Computed values

We ran DFT-LDA on a (100)-oriented monoclinic Cd5S2Se3 surface (space group C2) (4.7 Å thick) (remark: doubtful: it includes the strain energy of another functional's geometry) and found that its γ_surf is 0.6 J m⁻².

When the (10-11) surface of BaMg3 (space group P63/mmc) (8.2 Å film) is calculated with DFT (PBEsol) (remark: doubtful: the cell, or its vacuum, may be too small for this result), the γ_surf is 0.5 J m⁻².

We ran hybrid DFT (HSE06) on the (11-20) surface of CuBiS2 (space group R-3m) (8.3 Å film) and found that its γ_surf is 0.2 J m⁻².

When a (0001)-oriented rhombohedral iridium surface (space group R-3m) (13.3 Å thick) is calculated with PET-OMat-S (machine-learned potential), the γ_surf is 2.1 J m⁻².

When the (110) surface of LaTa2Fe3 (space group P4/mmm) (4.3 Å film) is calculated with AM05 (remark: doubtful: it includes the strain energy of another functional's geometry), the γ_surf is 2.0 J m⁻².

We ran SevenNet-0 (machine-learned potential) on a (100)-oriented tetragonal LaCuIrGe2 surface (space group I-4m2) (8.3 Å thick) and found that its γ_surf is 0.8 J m⁻².

We ran DFT (PBEsol) on a (010)-oriented monoclinic Ag2Cr2SiS6 surface (space group C2/m) (5.1 Å thick) (remark: not the ground state) and found that its γ_surf is 0.8 J m⁻².

When a (10-10)-oriented trigonal MgZrSb2 surface (space group P-3m1) (7.1 Å thick) is calculated with r²SCAN+SOC (remark: doubtful: it includes the strain energy of another functional's geometry), the γ_surf is 0.8 J m⁻².

We ran MACE-MPA-0 (machine-learned potential) on a (001)-oriented monoclinic V2W5 surface (space group C2/m) (6.9 Å thick) and found that its γ_surf is 3.8 J m⁻².

We ran BLYP on a (110)-oriented monoclinic Mg2TaN3 surface (space group C2/c) (9.9 Å thick) (remark: doubtful: it includes the strain energy of another functional's geometry) and found that its γ_surf is 1.3 J m⁻².

When a (001)-oriented orthorhombic SrMgSn surface (space group Pnma) (4.4 Å thick) is calculated with DFT (PBEsol), the γ_surf is 0.7 J m⁻².

When the (11-20) surface of Pb4CdSTe4 (space group R-3m) (8.8 Å film) is calculated with HSE12 (remark: doubtful: it includes the strain energy of another functional's geometry), the γ_surf is 0.2 J m⁻².

When the (100) surface of MnAuAg (space group I4mm) (5.0 Å film) is calculated with DFT (PBEsol), the γ_surf is 1.6 J m⁻².

We ran DFT (r2SCAN) on a (100)-oriented tetragonal La3CoBi surface (space group I4/mcm) (7.4 Å thick) and found that its γ_surf is 0.7 J m⁻².

When a (110)-oriented wolframite-type magnesium molybdate surface (space group P2/c) (10.9 Å thick) is calculated with SevenNet-l3i5 (machine-learned potential), the γ_surf is 0.6 J m⁻².

We ran hybrid DFT (HSE06) on a (100)-oriented tetragonal TaRuRhGa surface (space group I-4m2) (6.2 Å thick) (remark: doubtful: it includes the strain energy of another functional's geometry) and found that its γ_surf is 2.7 J m⁻².